Ba3CaMgSi2N6 (Fdd2, No. 43) by r²SCAN → bulk modulus B_0 83 GPa
Cd3ZnP8 (P2_1, No. 4), neutral cadmium vacancy (V_Cd) by r²SCAN → total magnetic moment change ΔM upon vacancy formation 1.93 μB
Na8SrZnW2N8(001) slab (C2, No. 5) by r²SCAN → γ_surf 0.90 J m-2
LiPtSc6I12(11-20) slab (R-3, No. 148) by r²SCAN+rVV10 → valence band maximum below the vacuum level 4.56 eV